We ran HSE06//r²SCAN+rVV10 on initially clean Ge(100)-p(2×2) with buckled dimers after adsorption of 9.4 S atoms per nm² (surface area of 1.28 nm² per cell) (remark: a rebuilt layer, which a real surface needn't reach; r2SCAN+rVV10 missed its lab check on level shifts) and found that its highest occupied level of the slab's upper half (relative to vacuum) is -6.35 eV and its lowest unoccupied level of the slab's upper half (relative to vacuum) is -5.05 eV.
When the (001) face of fluorinated anatase TiO$_{2}$ with terminal F at 4.7 nm⁻² and a HF coverage of 0.8 nm⁻² (surface area of 1.28 nm² per cell) is calculated with r²SCAN+rVV10 (remark: a rebuilt layer, which a real surface needn't reach), the highest occupied level of the slab's upper half (relative to vacuum) is -8.68 eV and the lowest unoccupied level of the slab's upper half (relative to vacuum) is -5.85 eV.
When Cl-covered In$_{0.5}$Ga$_{0.5}$As(110) at a coverage of 2.7 Cl atoms/nm², starting from the clean surface (surface area of 1.46 nm² per cell) is calculated with HSE06//r²SCAN+rVV10 (remark: a rebuilt layer, which a real surface needn't reach; r2SCAN+rVV10 missed its lab check on level shifts; the alloy is an ordered stand-in), the highest occupied level of the slab's upper half (relative to vacuum) is -6.28 eV and the lowest unoccupied level of the slab's upper half (relative to vacuum) is -4.74 eV.